- Sb₄Te₃ (space group R3̄m, No. 166), -3% uniaxial strain parallel to [112̄0]: MACE-MPA-0 (machine-learned potential) energy relative to the unstrained cell 3.475 meV/atom, uniaxial stress, positive in tension -1.117 GPa
- MnCr₂SiSe₆ (space group R3, No. 146), -1% isotropic strain within the (0001) plane: MACE-MPA-0 (machine-learned potential) energy relative to the unstrained cell 1.580 meV/atom, mean in-plane stress, positive in tension -1.258 GPa
- Zn₄Cd₆SeSTe₈ (space group P1, No. 1), -0.5% isotropic strain within the (001) plane: MACE-MPA-0 (machine-learned potential) energy relative to the unstrained cell 0.271 meV/atom, mean in-plane stress, positive in tension -0.272 GPa
- NbW3Ni4Ge4 (space group Pm), +1.5% biaxial strain in the (001) plane, other dimensions held: SevenNet-l3i5 (machine-learned potential) energy relative to the unstrained cell 7.442 meV/atom, mean in-plane stress, positive in tension 5.529 GPa
- Pt-Ir-Co compound Pt₃Ir₂Co₅ (space group P3m1, No. 156), +2.25% isotropic strain within the (0001) plane: DFT (PBEsol) (remark: doubtful) energy relative to the unstrained cell 19.43 meV/atom
- Ni-Au-Sn compound NiAuSn₈ (space group C222, No. 21), -2% isotropic strain within the (001) plane: DFT (PBEsol) (remark: doubtful) energy relative to the unstrained cell 9.140 meV/atom
- YTi₂N₃ (yttrium titanium nitride) (space group I4/mmm, No. 139), +1% isotropic strain within the (001) plane: DFT (PBEsol) energy relative to the unstrained cell 3.321 meV/atom, mean in-plane stress, positive in tension 4.929 GPa
- Ru-Ni-Al compound Ru₂NiAl (space group Fm3̄m, No. 225), +1% biaxial strain in (001), no Poisson relaxation: PET-OMat-S (machine-learned potential) energy relative to the unstrained cell 3.439 meV/atom, mean in-plane stress, positive in tension 4.134 GPa
- RbYIn₂Br₆ (rubidium yttrium indium bromide) (space group R3, No. 146), +0.8% isotropic strain within the (101̄0) plane: r2SCAN meta-GGA energy relative to the unstrained cell 0.021 meV/atom, mean in-plane stress, positive in tension 0.027 GPa
- TlNO2 (space group P3121), +1.2% biaxial strain in the (0001) plane: r2SCAN meta-GGA energy relative to the unstrained cell 0.266 meV/atom, mean in-plane stress, positive in tension 0.513 GPa
- Pd-Ni-Ag compound Pd₆NiAg (space group P4/mmm, No. 123), +1% uniaxial strain parallel to [001]: EAM (force field) energy relative to the unstrained cell 0.350 meV/atom, uniaxial stress, positive in tension 0.772 GPa
- SrO4 (space group C2/c), +1.2% shear strain between [100] and [010]: MACE-MPA-0 (machine-learned potential) (remark: doubtful: it relaxed to a cell whose proportions differ from the given one's by over 8%) energy relative to the unstrained cell 0.059 meV/atom, shear stress 0.115 GPa
- Pd4Cu3Sn2 (space group C2/m), +2% biaxial strain in the (100) plane: HSE06 hybrid DFT (remark: doubtful) energy relative to the unstrained cell 8.430 meV/atom
- Cd5S4Se (space group I4/m), +2% uniaxial strain along [001], other dimensions held: MACE-MPA-0 (machine-learned potential) energy relative to the unstrained cell 2.753 meV/atom, uniaxial stress, positive in tension 1.974 GPa
- InGaMgO4 (space group R3m), +1.6% biaxial strain in the (0001) plane, other dimensions held: PET-OMAD-S+D3(BJ) (machine-learned potential) energy relative to the unstrained cell 6.640 meV/atom, mean in-plane stress, positive in tension 5.608 GPa
- Pt-Ag-Au compound Pt₂Ag₅Au₅ (space group Pmmm, No. 47), -1% uniaxial strain parallel to [010]: MACE-MPA-0 (machine-learned potential) energy relative to the unstrained cell 0.308 meV/atom, uniaxial stress, positive in tension -0.557 GPa